First-principles data

an unsupported (011) nanosheet comprising 12 cationic layers of orthorhombic Pca21-ZrO₂ (c as the polar axis, uptake of 3 H₂O per surface plus transfer of 1 H⁺ from the positive to the negative surface, cell area 38 Å²) was studied in r2SCAN on r2SCAN+rVV10 geometries (remark: not checked against measurements; the bare film is only metastable), where its energy change per cell on H₂O uptake, relative to the bare film (negative if favourable) equals -9.777 eV. Within DD-RSH-CAM, C on the Te site (C_Te) in Bi₃SbTe₆ [R-3m] (ordered alloy, 6c site with 3 Bi nearest neighbors at an average distance of 3.07 Å) (remark: a lower state may be missing; a further charge may be stable; this method missed its lab check) is found to have a highest stable charge state of 0.00 e and a lowest value of q among the stable charge states of -2 e. Within r2SCAN, magnesium interstitial in amorphous SrTiO₃ (charge state q = +2, lowest-energy site per supercell, averaged over supercells) (remark: this method missed its lab check; a learned potential made the glass) is found to have a NN distance around Mg of 1.93 Å. The Y–Mg complex (Y_Al–Mg_Al) in AlN (aluminum nitride) (charge 0, spin 1/2, about Cs symmetry, nucleus: Al with 4 N at 1.87 to 1.90 Å, 4.52 Å from the atom with the most spin, mean of 2 alike) was studied in DD-PBE0 on HSE06 geometries (remark: the sign means little, as η is near 1), where its ²⁷Al CQ equals -2.22 MHz. The Sc–B complex (Sc_Mg–B_Mg) in MgO (magnesium oxide) (charge +1, spin 1/2, about Cs symmetry, nucleus: B with 3 O at 1.53 to 1.54 Å and 3 Mg at 2.53 Å, part of the defect and with the most spin) was studied in HSE06 (remark: in a test radical the isotropic part was over 25% off the all-electron value), where its smallest-magnitude principal value of the ¹¹B hyperfine tensor equals 603 MHz, its intermediate-magnitude principal value of the ¹¹B hyperfine tensor equals 603 MHz, its boron-11 HFC principal value (largest in magnitude) equals 717 MHz and its core-polarization correction to the ¹¹B Fermi-contact hyperfine coupling equals -35.4 MHz. the reaction MoO2Br2* → MoOBr2* + O* on Mo(321) precovered with 10.8 H per nm² (1.11 nm² cell) was studied in harmonic transition-state theory on r2SCAN+rVV10//rev-vdW-DF2 (remark: the same calculation in rev-vdW-DF2 missed its lab check on clean surfaces' barriers; it may split as it lands; a ligand has nearly left the adsorbed molecule; may be too fast, as any rise to the separated fragments isn't counted; further bonds break past the saddle), where its log10 of the forward rate constant in s⁻¹ at 200 °C equals 6.8, its log10 of the forward rate constant in s⁻¹ at 300 °C equals 7.9 and its log10 of the forward rate constant in s⁻¹ at 400 °C equals 8.6. the elementary reaction TaNI₄* + H* → TaNI₃* + HI* on ε-TaN(10-11) with N termination was studied in harmonic transition-state theory on r2SCAN+rVV10//rev-vdW-DF2 (remark: the same calculation in rev-vdW-DF2 missed its lab check on barriers; the path's real top is probably higher; only an estimate, as no saddle converged), where its lg(k_rev/s⁻¹) at 300 °C, site-normalised, unit coverages equals 0.4. Within DD-PBE0 on HSE06 geometries, Se on Si's site in zinc-blende SiGe [F-43m] (an ordered alloy, charge +1, spin 1/2, about Td symmetry, nucleus: Se with 4 Ge at 2.59 to 2.60 Å, part of the defect, 2.59 Å from the atom with the most spin) is found to have a Voronoi spin population of the atom of 0.041 electrons. A C atom (in C12H29N3Ta; bonded to 3 H and C; one of 7 alike) of the adsorbed product of the step Ta(NtBu)(NEt2)3 → Ta(NtBu)(NEt2)2* + NEt2* on pristine TiN(100) (at a coverage of 0.86/nm²) was studied in r2SCAN ΔSCF on r2SCAN+rVV10 geometries (remark: not checked against measurements; the product may have lower forms; the hole is probably overscreened in this small cell), where its core-level C 1s binding-energy shift (relative to C bonded to 3 H and C in gaseous Ta(NtBu)(NEt2)3, C-C 1.53 Å, after adding the adsorbate-free surface's work function) equals -1.18 eV and its final-state (screening) part of the C 1s shift (relative to C bonded to 3 H and C in gaseous Ta(NtBu)(NEt2)3, C-C 1.53 Å, after adding the adsorbate-free surface's work function) equals -1.90 eV. an O vacancy with added H near the interface of SiO2 on Si0.5Ge0.5(001) strained to Si (0.3 Å into the Si0.5Ge0.5 from interface 1) was studied in HISS (remark: one site in one model; shallow levels aren't counted), where its lowest-energy charge state with the Fermi level at the Si₀.₅Ge₀.₅ valence band edge equals 1 e and its stable charge q at the Si₀.₅Ge₀.₅ conduction-band edge Fermi level position equals -1 e. Within LDA, layered hexagonal GaN alloyed with Ca and Hf (8.33% and 8.33% of the cation sublattice, respectively), flat layers imposed (on a wurtzite-phase (0001) template at 0% epitaxial strain, single quasirandom Ga₄₀Ca₄Hf₄N₄₈ supercell) (remark: not checked against measurements) is found to have a ΔE vs. wurtzite film of 433.0 meV per formula unit. the aqueous hydrolysis of the silicon model compound Si(SiH₃)F₂-SiH₃ at the Si-Si bond (associative pathway in pure water, 2 extra explicit H2O) was studied in ωB97M-V/C-PCM//B3LYP-D4 (remark: this method missed its lab check), where its free energy of the pre-reaction complex with respect to the isolated reactants at 25 °C equals 19.7 kJ/mol, its G(TS1) − G(separated reactants) for Si–O bond formation with H transfer at 25 °C equals 68.6 kJ/mol, its free energy of the adduct intermediate relative to the isolated reactants at 25 °C equals 45.3 kJ/mol, its G_rel of TS2 (Si–Si scission + 2 H transfers, 25 °C, zero at isolated reactants) equals 104.5 kJ/mol and its Gibbs free energy of the product complex relative to the separated reactants at 25 °C equals -105.8 kJ/mol. An ordered monolayer of the amine C12H27N (R-NH2 → RNH2*, R = dodecyl) on bare tetragonal SrTiO3(001), TiO2-ended (4.95 molecules per nm², 3 per cell) was studied in BEEF-vdW on rev-vdW-DF2 geometries (remark: not checked against measurements), where its energy of reaction per attached molecule starting from the unfunctionalised substrate and the gas (negative if downhill) equals -1.57 eV. Within HSE06, Mg on Ga's site next to P on N's site in wurtzite GaN [P63mc] (charge 0, spin 1/2, about C3v symmetry, nucleus: P with 3 Ga at 2.23 Å and 1 Mg at 2.49 Å, part of the defect and with the most spin) (remark: the isotropic part lacks core polarization) is found to have a ³¹P A-tensor principal component of least magnitude of -59.8 MHz, a middle principal phosphorus-31 HFC value by magnitude of -59.8 MHz and a ³¹P HFC Azz (principal value of largest magnitude) of 588 MHz. Within HISS, the N interstitial (Nᵢ) in sapphire (aluminum oxide) (M_tot = 1 μ_B at q = +2, M_tot = 2 μ_B at q = +1) (remark: the same atoms are lower as another defect) is found to have a ΔQ (+2/+1) of 3.82 amu^½ Å and a peak atomic displacement for the +2/+1 charge-state pair of 0.62 Å. C diffusion along the Σ11 (113)[1-10] symmetric tilt grain boundary in fcc Ir was studied in r2SCAN (remark: this method missed its lab check), where its barrier to interstitial diffusion of C along [1-10] equals 0.98 eV and its barrier to interstitial diffusion of C along [33-2] equals 1.10 eV. The (0001) surface of NbSi₂ (niobium disilicide) [P6₂22] (C40, 19.7 Å slab model, (1×1) relaxed, interlayer d = 2.19 Å at the cleavage plane, Nb and Si in both terminating layers, Nb at 2.25 Å under the highest surface atom) was studied in r2SCAN (remark: r2SCAN probably overstates the clean faces' magnetism), where its z − z_bulk (z along the outward surface normal) equals -0.03 Å, its in-plane displacement from the bulk position equals 0.00 Å, its Bader charge equals 0.88 e and its d_min(Nb-Si) equals 2.592 Å. An O atom (bonded to 3 In and 1 Zn; 3.61 Å from the defect) at an O vacancy holding two H (charge 0; as two H on metals; the missing O was bonded to 1 In and 2 Zn; nearest metals Zn at 2.0 Å, In at 2.1 Å, Zn at 2.3 Å, In at 3.4 Å and In at 3.4 Å) in amorphous oxide of In and Zn in the atomic ratio 2:1 was studied in r2SCAN (remark: not checked against measurements; a learned potential made the glass; with the core hole its sign may differ), where its initial-state O 1s binding energy relative to the average for oxygen in the defect-free film equals 0.33 eV and its O 1s BE shift (initial state only, same atom, defective minus pristine) equals -0.06 eV. Within r2SCAN+rVV10, GaN, layered hexagonal, buckling suppressed by constraint, Lu dopant on 33.3% of cation sites (on a wurtzite-phase (0001) template at -2% epitaxial strain, single quasirandom Ga₃₂Lu₁₆N₄₈ supercell) (remark: not checked against measurements) is found to have a cell length a of 3.291 Å and a c of 5.430 Å. monoclinic (P21/c) Hf0.5Zr0.5O2 with Eu on 12.5% of the cation sites and compensating vacancies on 3.12% of the O sites (stress-free, one quasi-random Hf14Zr14Eu4O62 cell) was studied in r2SCAN+rVV10, where its lattice parameter β of the monoclinic cell equals 98.7 deg and its volume per cation equals 35.54 Å3. Within RPBE, Y diffusion within the Σ5 symmetric tilt grain boundary with (210) boundary plane and [001] tilt axis in fcc Rh (remark: the same calculation in r2SCAN missed its lab check) is found to have a segregation energy referenced to the solute's lowest-energy site in bulk Rh (negative values favor segregation) of -1.88 eV. ZnO [P63mc] (wurtzite structure, under a constant hydrostatic tension of 2 GPa, in tension along [2-1-10], other stresses relaxed, stress and strain counted from the hydrostatic state) was studied in r2SCAN, where its minimum phonon frequency over q-points commensurate with a small supercell at a tensile strain of 17.5% (excluding acoustic modes at Γ, imaginary given as negative) equals 2.06 THz. the aqueous cleavage of the Si-N bond of SiF2-NH in the ring SiF2NH(SiH2NH) (a cluster model of silicon nitride) by HF (3 further explicit waters, etchant at 1 mol/L, a second alternative to the lowest path found, associative path) was studied in DLPNO-CCSD(T)/CBS//B3LYP-D4 plus ωB97M-V/SMD solvation (remark: this method missed its lab check; ωB97M-V's Si-N barriers are far below those from measured etch rates), where its Δ‡G at 25 °C (greatest increase from the reactants or any preceding local minimum) equals 77.1 kJ/mol. Within PBEsol on HSE06 geometries, the vacancy–F complex (Va_Ga–F_O) in β-gallium(III) oxide [C2/m] (charge -1, spin 1/2, on the Ga site with 4 O at a mean 1.84 Å and the O site with 3 Ga at a mean 1.91 Å, about Cs symmetry, nucleus: F with 2 Ga at 1.95 to 1.96 Å, part of the defect, 7.44 Å from the atom with the most spin) is found to have a Voronoi spin population of the atom of 0.000 electrons.